## bare TiN(100), reaction 2 CH3SO3* → C2H6SO3* + SO3* at a full inhibitor layer of methanesulfonic acid (bound by MeSO3H → CH3SO3* + ½ H2; 5.6 per nm²), 1.78 nm² cell
transition-state theory on rev-vdW-DF2//r2SCAN+rVV10 results
remark: r2SCAN+rVV10 missed its lab check on layers' densities and losses; with estimated vibrations
lg(k_forward/s⁻¹) at 250 °C: -11.6